Simulation summary

Al2PSb (space group R-3m) was studied in r2SCAN, where its optical reflectivity at a wavelength of 589 nm equals 36.61 %, its n(589 nm) equals 3.063, its optical constant k at λ = 589 nm equals 1.679, its n(193 nm) equals 0.890 and its optical constant k at λ = 193 nm equals 2.665.

Within MACE-MPA-0 (machine-learned potential), ordered CuAsSe0.5S0.5 (space group Pmc21, No. 26) (superlattice with a 1 + 1 repeat) is found to have an E_form of -0.2 eV/atom.

Li2MnBr2Cl2 (space group Pmm2, No. 25) (superlattice with a 2 + 2 repeat) was studied in r2SCAN, where its electron effective mass equals 1.75 m_0.

Within PBEsol, ordered Si0.5Ge0.5 (space group P21, No. 4) (superlattice with a 2 + 2 repeat) is found to have a median optical transition energy of 2.323 eV.